First-principles data

compound  case  method  remark  isotropic ²⁹Si hyperfine coupling a [MHz]  axial ²⁹Si hyperfine coupling b (A∥ = a + 2b) [MHz]
4H-silicon carbide  vanadium atom occupying a silicon lattice site next to fluorine at an interstitial site, 4H polytype, charge -2, spin 1, on the hexagonal site of Si, about Cs symmetry, nucleus: Si with 4 C at 1.82 to 1.90 Å, 3.11 Å from the atom with the most spin, mean of 2 alike  HSE06  the isotropic part lacks core polarization  -11.7  -0.70